With r2SCAN, we obtain for Ga2RuO6 [C2/m] an atomic volume of 12 Å³ per atom. With r2SCAN+rVV10, we obtain for tetragonal CdNa4O3 [I-4m2] an E_form of -1.3 eV/atom. With r2SCAN, we obtain for δ-CW an E_form of -0.2 eV/atom. Measurements on it find a formation enthalpy of -9.67 kcal/mol (α, 298.15 K). Calculations on cubic Mn2SiTa [Fm-3m] (double counting: fixed, bands: r2scan, kelvin: 600) with r2SCAN+DMFT at 600 K with a fixed double counting yield a magnetic-ion contribution to the states at the poorer edge of the DMFT gap (0 if there is no gap or a wide band sets it) of 0.00 %.